{"compound": "intermetallic V3Mo2Cr4", "space_group": "P-3m1", "system": "(10-10) facet, 10.8 Å slab", "method": "MACE-MPA-0 (machine-learned potential)", "surface energy [J/m²]": 3.13}